Calculated properties

At the PBEsol level, the lanthanum nickel bismuth carbide LaNi₂BiC [Cmcm, no. 63] shows a lowest Γ-point phonon frequency excluding acoustic modes (imaginary reported as negative) of 52.57 cm-1. According to PBEsol, BaTiAs2 [P63/mmc] (+1.2% biaxial strain in the (0001) plane) has a lowest Γ-point phonon frequency excluding acoustic modes (imaginary reported as negative) of 67.25 cm-1. At the PBEsol level, intermetallic ScMnNiPt [F4̄3m, no. 216] (cell parameters taken from ScMnRhPt) shows a lowest Γ-point phonon frequency excluding acoustic modes (imaginary reported as negative) of 88.14 cm-1. At the MACE-MPA-0+D3(BJ) (machine-learned potential) level, Cs2Bi2O5 [P1] shows a lowest Γ-point phonon frequency excluding acoustic modes (imaginary reported as negative) of 48.70 cm-1. At the HSE06 level, the scandium sulfide Sc₂S [P3̄m1, no. 164] shows a lowest Γ-point phonon frequency excluding acoustic modes (imaginary reported as negative) of 179.8 cm-1. According to r2SCAN, intermetallic Ba₂Au₂Sn [Immm, no. 71] (-1.5% isotropic strain within the (100) plane) has a lowest Γ-point phonon frequency excluding acoustic modes (imaginary reported as negative) of 52.13 cm-1. At the PBEsol level, the iron silicide Fe₃Si [Fm3̄m, no. 225] shows a lowest Γ-point phonon frequency excluding acoustic modes (imaginary reported as negative) of 264.3 cm-1. According to HSE06, BiLi₄RbCsSb [Pmm2, no. 25] (2 GPa) has a lowest Γ-point phonon frequency excluding acoustic modes (imaginary reported as negative) of 42.87 cm-1. At the PET-OMAD-S (machine-learned potential) level, CuZnIn2 [P63/mmc] shows a lowest Γ-point phonon frequency excluding acoustic modes (imaginary reported as negative) of -67.56 cm-1. At the HSE06 level, the strontium silver phosphide SrAg₄P₂ [R3̄m, no. 166] shows a lowest Γ-point phonon frequency excluding acoustic modes (imaginary reported as negative) of 42.65 cm-1. According to PET-OMat-S (machine-learned potential), intermetallic MgHfPd₂ [Fm3̄m, no. 225] (+3% isotropic strain within the (111) plane) has a lowest Γ-point phonon frequency excluding acoustic modes (imaginary reported as negative) of 65.31 cm-1. According to HSE06, intermetallic Sc₄Au₃In [R3̄m, no. 166] (3 GPa) has a lowest Γ-point phonon frequency excluding acoustic modes (imaginary reported as negative) of 24.25 cm-1. At the PBEsol level, Cs₃F₂Br [P3̄m1, no. 164] shows a lowest Γ-point phonon frequency excluding acoustic modes (imaginary reported as negative) of 37.52 cm-1, a direction-averaged optical dielectric constant of 2.614, an orientationally averaged refractive index in the long-wavelength limit of 1.617 and a birefringence n∥ − n⊥ relative to the optic axis of 0.017. According to HSE06, intermetallic Pd₇Ni [Fm3̄m, no. 225] has a lowest Γ-point phonon frequency excluding acoustic modes (imaginary reported as negative) of 83.64 cm-1. At the HISS level, the lithium silver silicide LiAg₂Si [Fm3̄m, no. 225] shows a lowest Γ-point phonon frequency excluding acoustic modes (imaginary reported as negative) of 99.37 cm-1. At the r2SCAN+D3(BJ) level, BiSCl [P3m1, no. 156] shows a lowest Γ-point phonon frequency excluding acoustic modes (imaginary reported as negative) of 97.87 cm-1.